[r²SCAN] Al3Co4Mn in Pmmm, orthorhombic: manganese site moment = 3.23 Bohr magnetons